Calculated properties

CrCs2F6Ga (Fm-3m, #225) by r²SCAN+U shifted to the HSE06 gap => direct-transition absorption onset at α = 10 × 10⁴ cm⁻¹ 5.17 eV, direct contribution to the absorption coefficient at 589 nm 0.00 per μm, ideal PCE at 0.5 μm absorber thickness (direct transitions only) 0.0 %
cubic O7P2Zr (Pa-3, #205) by r²SCAN shifted to the HSE06 gap => direct-transition absorption onset at α = 10 × 10⁴ cm⁻¹ 6.84 eV, direct contribution to the absorption coefficient at 589 nm 0.00 per μm, ideal PCE at 0.5 μm absorber thickness (direct transitions only) 0.0 %
rock-salt HRb by r²SCAN+rVV10 shifted to the HSE06 gap => direct-transition absorption onset at α = 10 × 10⁴ cm⁻¹ 4.10 eV, direct contribution to the absorption coefficient at 589 nm 0.00 per μm, ideal PCE at 0.5 μm absorber thickness (direct transitions only) 0.1 %
LiYRuH6 (F-43m) by r²SCAN shifted to the HSE06 gap => direct-transition absorption onset at α = 10 × 10⁴ cm⁻¹ 5.63 eV, direct contribution to the absorption coefficient at 589 nm 0.00 per μm, ideal PCE at 0.5 μm absorber thickness (direct transitions only) 0.0 %
La3YO6 (Ia-3) by r²SCAN shifted to the HSE06 gap => direct-transition absorption onset at α = 10 × 10⁴ cm⁻¹ 5.65 eV, direct contribution to the absorption coefficient at 589 nm 0.00 per μm, ideal PCE at 0.5 μm absorber thickness (direct transitions only) 0.0 %
H6LiMnNa2 (Fm-3m, #225) by r²SCAN shifted to the HSE06 gap => direct-transition absorption onset at α = 10 × 10⁴ cm⁻¹ 5.84 eV, direct contribution to the absorption coefficient at 589 nm 0.00 per μm, ideal PCE at 0.5 μm absorber thickness (direct transitions only) 0.7 %
Tl4SrMn3F12 (Im-3m) by r²SCAN+U shifted to the HSE06 gap => direct-transition absorption onset at α = 10 × 10⁴ cm⁻¹ 5.95 eV, direct contribution to the absorption coefficient at 589 nm 0.00 per μm, ideal PCE at 0.5 μm absorber thickness (direct transitions only) 0.0 %
H6LiMnSr2 (Fm-3m, #225) by r²SCAN shifted to the HSE06 gap => direct-transition absorption onset at α = 10 × 10⁴ cm⁻¹ 4.22 eV, direct contribution to the absorption coefficient at 589 nm 0.00 per μm, ideal PCE at 0.5 μm absorber thickness (direct transitions only) 1.1 %
GeI8Na6 (Fm-3m, #225) by r²SCAN+rVV10 shifted to the HSE06 gap => direct-transition absorption onset at α = 10 × 10⁴ cm⁻¹ 3.87 eV, direct contribution to the absorption coefficient at 589 nm 0.00 per μm, ideal PCE at 0.5 μm absorber thickness (direct transitions only) 0.3 %
Pd2N2F3 (C2/m) by r²SCAN+rVV10 shifted to the HSE06 gap => direct-transition absorption onset at α = 10 × 10⁴ cm⁻¹ 0.86 eV, ideal PCE at 0.5 μm absorber thickness (direct transitions only) 24.9 %
K2NpO6Pa (Fm-3m, #225) by r²SCAN shifted to the HSE06 gap => direct-transition absorption onset at α = 10 × 10⁴ cm⁻¹ 4.60 eV, direct contribution to the absorption coefficient at 589 nm 0.00 per μm, ideal PCE at 0.5 μm absorber thickness (direct transitions only) 3.6 %
O12PaTl4U3 (Im-3m, #229) by r²SCAN+U shifted to the HSE06 gap => direct-transition absorption onset at α = 10 × 10⁴ cm⁻¹ 4.83 eV, direct contribution to the absorption coefficient at 589 nm 0.00 per μm, ideal PCE at 0.5 μm absorber thickness (direct transitions only) 0.1 %
RbKPt2O4 (Amm2) by r²SCAN shifted to the HSE06 gap => direct-transition absorption onset at α = 10 × 10⁴ cm⁻¹ 1.41 eV, ideal PCE at 0.5 μm absorber thickness (direct transitions only) 33.1 %
Rb4PbU3O12 (Im-3m) by r²SCAN shifted to the HSE06 gap + SOC => direct-transition absorption onset at α = 10 × 10⁴ cm⁻¹ 4.12 eV, direct contribution to the absorption coefficient at 589 nm 0.00 per μm, ideal PCE at 0.5 μm absorber thickness (direct transitions only) 1.4 %
C16H12N4O2S (P-1, #2) by r²SCAN+rVV10 shifted to the HSE06 gap => direct-transition absorption onset at α = 10 × 10⁴ cm⁻¹ 1.31 eV, ideal PCE at 0.5 μm absorber thickness (direct transitions only) 28.7 %
Fe2O3 (Ia-3) by r²SCAN+U shifted to the HSE06 gap => direct-transition absorption onset at α = 10 × 10⁴ cm⁻¹ 3.41 eV, direct contribution to the absorption coefficient at 589 nm 0.00 per μm, ideal PCE at 0.5 μm absorber thickness (direct transitions only) 3.1 %
NiPS4 (P-1, #2) by r²SCAN+rVV10 shifted to the HSE06 gap => direct-transition absorption onset at α = 10 × 10⁴ cm⁻¹ 1.66 eV, ideal PCE at 0.5 μm absorber thickness (direct transitions only) 29.4 %
Ra2ScPaO6 (Fm-3m) by r²SCAN shifted to the HSE06 gap => direct-transition absorption onset at α = 10 × 10⁴ cm⁻¹ 6.01 eV, direct contribution to the absorption coefficient at 589 nm 0.00 per μm, ideal PCE at 0.5 μm absorber thickness (direct transitions only) 0.0 %
Fr3H6Rh (Fm-3m, #225) by r²SCAN shifted to the HSE06 gap => direct-transition absorption onset at α = 10 × 10⁴ cm⁻¹ 5.11 eV, direct contribution to the absorption coefficient at 589 nm 0.00 per μm, ideal PCE at 0.5 μm absorber thickness (direct transitions only) 0.0 %
HOV (F-43m, #216) by r²SCAN shifted to the HSE06 gap => direct-transition absorption onset at α = 10 × 10⁴ cm⁻¹ 3.83 eV, direct contribution to the absorption coefficient at 589 nm 0.00 per μm, ideal PCE at 0.5 μm absorber thickness (direct transitions only) 0.2 %
Cs2F6Re (Fm-3m, #225) by r²SCAN shifted to the HSE06 gap => direct-transition absorption onset at α = 10 × 10⁴ cm⁻¹ 8.32 eV, direct contribution to the absorption coefficient at 589 nm 0.00 per μm, ideal PCE at 0.5 μm absorber thickness (direct transitions only) 0.0 %
AcIK2O6 (Fm-3m, #225) by r²SCAN shifted to the HSE06 gap => direct-transition absorption onset at α = 10 × 10⁴ cm⁻¹ 5.96 eV, direct contribution to the absorption coefficient at 589 nm 0.00 per μm, ideal PCE at 0.5 μm absorber thickness (direct transitions only) 0.0 %
BiF6Fr2K (Fm-3m, #225) by r²SCAN shifted to the HSE06 gap + SOC => direct-transition absorption onset at α = 10 × 10⁴ cm⁻¹ 5.44 eV, direct contribution to the absorption coefficient at 589 nm 0.00 per μm, ideal PCE at 0.5 μm absorber thickness (direct transitions only) 0.0 %
K4BaU3O12 (Im-3m) by r²SCAN shifted to the HSE06 gap => direct-transition absorption onset at α = 10 × 10⁴ cm⁻¹ 4.35 eV, direct contribution to the absorption coefficient at 589 nm 0.00 per μm, ideal PCE at 0.5 μm absorber thickness (direct transitions only) 0.0 %